Computed values

monoclinic Cs2NaMnF6 (space group C2/m, No. 12) / r2SCAN+U / formation enthalpy: -3.01 eV per atom
triclinic CuMnF4 (space group P-1, No. 2) / r2SCAN+U / formation enthalpy: -2.38 eV per atom
tetragonal Gd2Pt2BiSb (space group P-4m2, No. 115) / DFT (r2SCAN) / formation enthalpy: -1.21 eV per atom
orthorhombic CuRhNb2O8 (space group Imm2, No. 44) / r2SCAN+rVV10 / formation enthalpy: -2.02 eV per atom
triclinic Nb2O2BrF5 (space group P1, No. 1) / r2SCAN+rVV10 / formation enthalpy: -2.92 eV per atom
La4Ag4O9 (space group Cm) / DFT (r2SCAN) / formation enthalpy: -2.20 eV per atom
tetragonal BaBe2N2 (space group P4/mbm, No. 127) / r2SCAN+rVV10 / formation enthalpy: -1.19 eV per atom
tetragonal ErFeSi (space group P4/nmm, No. 129) / DFT-PBE / formation enthalpy: -0.65 eV per atom
orthorhombic CoAsO4 (space group Cmmm, No. 65) / r2SCAN+U / formation enthalpy: -1.28 eV per atom
monoclinic Na5Mn6Pd12O36 (space group Cm, No. 8) / r2SCAN+U / formation enthalpy: -1.13 eV per atom
orthorhombic Cs2Ag2SnTe4 (space group Ibam, No. 72) / r2SCAN+rVV10 / formation enthalpy: -0.64 eV per atom
monoclinic NaYI2Br2 (space group P2/m, No. 10) / DFT-PBE / formation enthalpy: -1.58 eV per atom